Calculated properties

transition-state theory on r2SCAN+rVV10 predicts that the reaction Ru(EtCp)(NC4H4) → C11H12NRu* + H* (by C-H scission; Ru(EtCp)(NC4H4) = (ethylcyclopentadienyl)(pyrrolyl)ruthenium) at a full inhibitor layer of aniline (bound by aniline → C6H6N* + ½ H2; 1.9 per nm²) on bare Ru(0001) surface (lateral cell area 1.57 nm², under 10 Pa of gas) (remark: not checked against measurements; a spectator ligand has slipped on or left its metal; no path to this product was searched; the inhibitors move aside, over an unknown barrier; with estimated vibrations) has a log10 of the reverse rate constant in s⁻¹ (250 °C) of 5.4. transition-state theory on r2SCAN+rVV10 gives the reaction O-H* + HfCp(NMe2)3 → O-Hf(C5H5)(NMe2)2* + HNMe2 (HfCp(NMe2)3 = (cyclopentadienyl)tris(dimethylamido)hafnium) at a full inhibitor layer of HCOOH (bound by HCOOH + OH* → CHO2* + H2O; 4.1 per nm²), less one molecule per cell, on non-crystalline SiO2 with 4.1 surface OH groups per square nanometer (lateral cell area 1.45 nm², under 10 Pa of gas) (remark: not checked against measurements; from a constrained structure, not a true saddle; one patch of a glass that a learned potential made; other bonds change too; the slab has a lower form; with estimated vibrations) a log10 of the reverse rate constant in s⁻¹ (250 °C) of 10.8 and a log10 of the reaction probability per collision (250 °C) of 0.0. transition-state theory on optB88-vdW//r2SCAN+rVV10 gives the reaction O-H* + Si2H6 → O-SiH3* + SiH4 on non-crystalline Al2O3 with 7.2 surface OH groups per square nanometer (lateral cell area 1.11 nm², under 10 Pa of gas) (remark: r2SCAN+rVV10 missed its lab check on sticking probabilities; one patch of a glass that a learned potential made; other bonds change too; the slab has a lower form) a log10 of the reverse rate constant in s⁻¹ (250 °C) of -8.6 and a log10 of the reaction probability per collision (250 °C) of -8.1. transition-state theory on r2SCAN+rVV10 predicts that the reaction C2H5S* → C2H5* + S* at a full inhibitor layer of diethyl sulfide (bound by Et2S → C2H5S* + C2H5*; 2.7 per nm²) on bare W(110) surface (1.48 nm² supercell) (remark: this method missed its lab check on layers' densities and losses; the products may lie far above their lowest places) has a log10 of the reverse rate constant in s⁻¹ (250 °C) of 2.7.